Calculated properties

2H-SnS2 | r²SCAN0 (remark: the highest of several in any direction) | LO phonon at Γ: 374 cm⁻¹